First-principles data

When CaMnSiO5 (space group C2/c) is calculated with HSE06, the computed smallest valence-to-conduction band separation at the same k-point is 3.43 eV. We ran r²SCAN+U on LiNd3CuTi(SO4)4(TeO3)4 (space group P1) (remark: 4f levels left out) and found that its computed smallest valence-to-conduction band separation at the same k-point is 2.51 eV. When YMoO3 (space group Pnma) is calculated with r²SCANh, the computed smallest valence-to-conduction band separation at the same k-point is 2.53 eV, the computed energy gap including spin-orbit interaction is 2.53 eV and the density ρ is 6.38 g cm⁻³. We ran r2SCAN on Li6MgTe4 (space group P-4m2) and found that its computed smallest valence-to-conduction band separation at the same k-point is 2.85 eV. When Sr5Si2N6 (space group C2/m) is calculated with HSE06, the computed smallest valence-to-conduction band separation at the same k-point is 2.78 eV and the computed energy gap including spin-orbit interaction is 2.60 eV. When KGdSiO4 (space group Pnma) is calculated with HSE06, the computed smallest valence-to-conduction band separation at the same k-point is 5.73 eV. When RbGdHfO4 (space group P-421m) is calculated with HSE06, the computed smallest valence-to-conduction band separation at the same k-point is 5.14 eV. When KCuSe (space group P6_3/mmc) is calculated with HSE06, the computed smallest valence-to-conduction band separation at the same k-point is 1.30 eV, the computed energy gap including spin-orbit interaction is 1.26 eV, the density ρ is 4.08 g cm⁻³ and the E_hull (compound itself excluded from the hull) is -23 meV per atom. When orthorhombic tin tungstate is calculated with LDA, the computed smallest valence-to-conduction band separation at the same k-point is 0.95 eV. When SnWO4 (β (cubic), P213) is measured, the band gap is 2.7 eV (direct, approximate). We ran HSE06 on Sr3PdO4 (space group Pmmm) and found that its computed smallest valence-to-conduction band separation at the same k-point is 2.60 eV and its computed energy gap including spin-orbit interaction is 1.97 eV. When CaCuP (space group P6_3/mmc) is calculated with HSE06, the computed smallest valence-to-conduction band separation at the same k-point is 1.37 eV. When NdTaO4 (space group I222) is calculated with HSE06 (remark: 4f levels left out), the computed smallest valence-to-conduction band separation at the same k-point is 6.05 eV. We ran HSE06 on wurtzite gallium arsenide and found that its computed smallest valence-to-conduction band separation at the same k-point is 1.44 eV and its computed energy gap including spin-orbit interaction is 1.32 eV. When GaAs (F-43m) is measured, the band gap is 1.43 eV (bulk) and the band gap is 1.42 eV (300 K, bulk). We ran HSE06 on CsGaSe2-mC64 and found that its computed smallest valence-to-conduction band separation at the same k-point is 2.89 eV and its computed energy gap including spin-orbit interaction is 2.81 eV. We ran HSE06 on Cu2Ga2Te3Se (space group C2) and found that its computed smallest valence-to-conduction band separation at the same k-point is 1.34 eV. When TiGeO4 (space group Cmmm) is calculated with HSE06, the computed smallest valence-to-conduction band separation at the same k-point is 2.91 eV and the computed energy gap including spin-orbit interaction is 2.91 eV. We ran HSE06 on Na3Bi3Se4S2 (space group P-3m1) and found that its computed smallest valence-to-conduction band separation at the same k-point is 1.64 eV. When SiSe2 (space group Pna21) is calculated with HSE06, the computed smallest valence-to-conduction band separation at the same k-point is 3.27 eV and the computed energy gap including spin-orbit interaction is 3.10 eV. Measurements on SiSe2 (phase not stated) find a band gap of 2.4 eV. We ran HSE06 on Sr3(BO3)As (space group P6_3/mmc) and found that its computed smallest valence-to-conduction band separation at the same k-point is 2.96 eV. We ran HSE06 on BaLa2O4 (space group Cmcm) and found that its computed smallest valence-to-conduction band separation at the same k-point is 4.06 eV. We ran HSE06 on GdHf3Ti8O23Cl (space group P1) and found that its computed smallest valence-to-conduction band separation at the same k-point is 4.85 eV. When NaPdF3 (space group Pnma) is calculated with HSE06, the computed smallest valence-to-conduction band separation at the same k-point is 3.11 eV. When Hg5Ga2Se8 (space group I-4m2) is calculated with HSE06, the computed smallest valence-to-conduction band separation at the same k-point is 0.81 eV, the computed energy gap including spin-orbit interaction is 0.69 eV, the density ρ is 7.06 g cm⁻³ and the E_hull (compound itself excluded from the hull) is 14 meV per atom. Experiment gives Hg5Ga2Se8 (cubic) a density of 7.3806 g/cm³ (X-ray density). We ran HSE06 on CaH3IO6 (space group R3) and found that its computed smallest valence-to-conduction band separation at the same k-point is 5.11 eV. We ran HSE06 on HfZrRu4Si2 (space group P4/mmm) and found that its computed smallest valence-to-conduction band separation at the same k-point is 0.89 eV and its computed energy gap including spin-orbit interaction is 0.84 eV. We ran HSE06 on AgPt2Se4 (space group P2/m) and found that its computed smallest valence-to-conduction band separation at the same k-point is 1.11 eV and its computed energy gap including spin-orbit interaction is 0.70 eV. We ran HSE06 on MnIn14TcO24 (space group P-1) and found that its computed smallest valence-to-conduction band separation at the same k-point is 1.15 eV. We ran HSE06 on Sn(OH)F (space group P2_12_12_1) and found that its computed smallest valence-to-conduction band separation at the same k-point is 3.90 eV and its computed energy gap including spin-orbit interaction is 3.44 eV. When La4Mg3W3O18 (space group P-3) is calculated with HSE06, the computed smallest valence-to-conduction band separation at the same k-point is 4.08 eV and the density ρ is 6.74 g cm⁻³. We ran HSE06 on α-LiAlO2 (space group R-3m) and found that its computed smallest valence-to-conduction band separation at the same k-point is 8.56 eV. We ran HSE06 on Li2ZnGaAlS5 (space group C2) and found that its computed smallest valence-to-conduction band separation at the same k-point is 4.15 eV. We ran HSE06 on NaSn6Ge24MoTe32 (space group P1) and found that its computed smallest valence-to-conduction band separation at the same k-point is 0.59 eV.